Computed values

r2SCAN+U run on (110) weberite-type Ag2NiCrF7 surface (space group Imma) finished: surface energy = 0.62 J/m²
r2SCAN run on Al3C2 (space group P-3) finished: density = 2.88 g/cm³, energy above competing phases = 30 meV/atom, cohesive energy = 5.38 eV/atom, states at Fermi level = 0.07 per eV per atom
r2SCAN+U run on (102) CaLaCuFeO5 surface (space group P4mm) (remark: may be polar) finished: surface energy = 1.00 J/m²
r2SCAN+U run on strontium chromium oxide (SrCr3O4) (space group Pm-3n) finished: energy of formation = -2.18 eV per atom
r2SCAN run on SrAg3GaSe4 (space group C2/m) finished: energy of formation = -0.78 eV per atom
r2SCAN run on manganese aluminum silicide (MnAl2Si) (space group P6_3/mmc) finished: energy of formation = -0.19 eV per atom
r2SCAN+rVV10 run on Fe2Ga2Te5 (space group Pmmn) finished: largest atomic moment = 3.25 μB, magnetisation = 0.00 T, size of the spin polarisation at Fermi level = 0.00 %, lead of parallel spins over the best other order = -8.4 meV per magnetic atom
r2SCAN run on Nb-Cu compound NbCu4 (space group I4/m) finished: net moment = 0.00 μB per atom
B3LYP run on rhodium tungsten oxide (Rh2WO6) (space group P4_2/mnm) finished: net moment = 0.00 μB per atom
r2SCAN+rVV10 run on copper telluride (CuTe) (space group C2/m), nonmagnetic calculation finished: density = 6.93 g/cm³, cohesive energy = 3.39 eV/atom, states at Fermi level = 0.348 per eV per atom [measured: CuTe (Pmmn): cohesive energy = 578 kJ/mol (heats of formation); CuTe (orthorhombic, Pmmn): density = 7.09 g/cm³ (298 K)]
r2SCAN0 run on cesium calcium chloride (Cs2CaCl4) (space group I4/mmm) finished: calculated band gap = 7.51 eV
PBEsol+DMFT at 600 K with U = 4 eV, paramagnetic run on strontium titanium vanadium nitride (Sr2TiVN4) (space group P4/nmm), u: 4.0, double counting: following, bands: pbesol, kelvin: 600 finished: paramagnet's gap by DMFT = 0.0 eV, mass enhancement by DMFT = 3.05, electronic heat capacity coefficient γ by DMFT, per formula unit = 22.7 mJ/(mol K²), paramagnet's largest lasting local moment along one axis by DMFT = 0.80 μB, largest instantaneous local moment along one axis by DMFT = 1.69 μB
r2SCAN+rVV10 run on NiCo3S4 (space group Pmn21) finished: volume = 17.3 Å³ per atom
r2SCAN run on hafnium molybdenum nitride (Hf2Mo2N) (space group Fd-3m) finished: volume = 15.5 Å³ per atom
r2SCAN+rVV10 run on Y2ScNi2Bi5 (space group P-4m2) finished: energy of formation = -0.64 eV per atom
r2SCAN run on titanium vanadium nitride (Ti3VN4) (space group P6_3/mmc) finished: volume = 9.3 Å³ per atom
r2SCAN run on YSc2Ge (space group I4/mcm) finished: largest atomic moment = 0.66 μB, magnetisation = 0.33 T, size of the spin polarisation at Fermi level = 71 %, lead of parallel spins over the best other order = 36 meV per magnetic atom
r2SCAN run on Ru-Sn compound Ru3Sn (space group Pmmn) finished: bulk modulus = 241 GPa
r2SCAN run on (100) NaLi2B3C3 surface (space group Pnma) finished: surface energy = 1.01 J/m²
r2SCAN+rVV10 run on BiSnF5 (space group Pbca) finished: net moment = 0.00 μB per atom
r2SCAN run on Al2Hf3N5 (space group P3m1) finished: volume = 13.1 Å³ per atom
r2SCAN run on indium molybdenum nitride (In2Mo3N6) (space group P6_3/mcm), nonmagnetic calculation finished: volume = 11.4 Å³ per atom
r2SCAN+U run on cobalt iridium oxide (Co2IrO4) (space group Pnnm) finished: calculated least direct gap = 0.42 eV
r2SCAN run on titanium vanadium oxide (TiV2O4) (space group Fd-3m) finished: largest atomic moment = 2.01 μB, magnetisation = 0.00 T, lead of parallel spins over the best other order = -266 meV per magnetic atom
r2SCAN run on niobium manganese iron germanide (Nb4MnFeGe) (space group P2/m) finished: bulk modulus = 171 GPa
r2SCAN+rVV10 run on Zn2SnSiN4 (space group Pmn2_1) finished: density = 5.95 g/cm³, energy above competing phases = 19 meV/atom, cohesive energy = 4.42 eV/atom
r2SCAN+rVV10 run on cadmium scandium oxide (Cd2Sc2O5) (space group C2/m) finished: density = 5.64 g/cm³, energy above competing phases = 44 meV/atom, cohesive energy = 5.53 eV/atom
r2SCAN run on FeRhAl2 (space group P4/nmm) finished: density = 6.67 g/cm³, energy above competing phases = 52 meV/atom, cohesive energy = 4.98 eV/atom, states at Fermi level = 0.58 per eV per atom
r2SCAN+rVV10 run on Ti2PN (space group Pbcm) finished: calculated band gap = 0.00 eV
r2SCAN run on indium tungsten oxide (InW6O6) (space group P-31m) finished: density = 11.19 g/cm³, cohesive energy = 6.53 eV/atom, states at Fermi level = 0.153 per eV per atom
r2SCANh run on Be7B2C3 (space group P6_3mc) finished: energy of formation = -0.11 eV per atom
r2SCAN+rVV10 run on iridium molybdenum oxide (Ir2MoO7) (space group Cmc2_1) (remark: the magnetic order is undecided) finished: net moment = 0.01 μB per atom